{"formula": "acetic acid adsorbed on bare cubic TaN(100), distorted", "case": "not dissociated, surface concentration 0.65E14 cm-2", "xc": "rev-vdW-DF2", "remark": "the thin slab distorts; the surface is metastable, as it has a lower form; at best metastable, as a reacted form is lower in r2SCAN+rVV10", "shortest adsorbate–surface O–Ta distance [Å]": 2.09}
{"formula": "O₃ on the bare tantalum (110) surface", "case": "coverage 0.81 per nm², reacted: split into 3 × O (on Ta), 2 O-O bonds opened", "xc": "rev-vdW-DF2", "shortest adsorbate–surface O–Ta distance [Å]": 2.02}